First-principles data

tetragonal (P42/nmc) ZrO2 with N on 3.12% of the anion sites and H on 3.12% of the anion sites, no external stress, supercell composition Zr32O60N2H2; r2SCAN+rVV10; average Z*_Born(Zr) 5.45 e; average Z*_Born(O) -2.76 e; average Z*_Born(H) -0.96 e; average Z*_Born(N) -3.53 e